First-principles data

Task: estimate the r2SCAN+rVV10 result for a single Cu adatom on free-standing graphene with a divacancy whose reconstruction gives three five-membered and three seven-membered rings (remark: not checked against measurements).
Answer: barrier to cross the sheet from its landing position 3.36 eV

Task: estimate the HSE06 (partly with r2SCAN force constants) + T-matrix and Boltzmann transport result for Mo on Ga's site in alpha-Ga2O3 (R-3c) (charge +3, no free-carrier scattering, 1e20 defects/cm³, 300 K, relaxation-time approximation) (remark: the same calculation in r2SCAN missed its lab check on dopants that give free carriers; the defect's scattering is probably a little low; the change in the bonds probably reaches beyond the atoms calculated).
Answer: cut-off frequency below which phonon modes account for 50% of the lattice heat conduction 2.4 THz and phonon mean-free-path threshold below which 50% of heat conduction occurs 57 nm

Task: estimate the rev-vdW-DF2//r2SCAN+rVV10 result for the etch step (*O)3Si(OH) + H2O(g) + H2O(g) → (*O)2Si(OH)2 + *OH + H2O(g) (H2O breaking the Si-O back bond, with a second H2O as the proton's relay) on α-cristobalite SiO2(101) with 4.9 single Si-OH groups per nm² (in-plane supercell area: 1.63 nm2) (remark: not checked against measurements).
Answer: combined adsorption energy of the two reactant molecules before reaction (negative = exothermic) -1.42 eV, ΔE_rxn (separated reactants → separated products) 0.43 eV, ΔE (separated reactants → separated products, best site) -0.06 eV and reaction energy from the separated reactants to the adsorbed products, before desorption 0.08 eV

Q: What does G0W0@r2SCAN + r2SCAN+rVV10 relaxation energies give for a carbon substitutional on tungsten in 2H-tungsten(IV) selenide (remark: a charge may not be stable; a doubtful quasiparticle; not converged with the cell's size; not checked against measurements)?
A: The transition level ε(0/+1) measured from the VBM is 0.12 eV.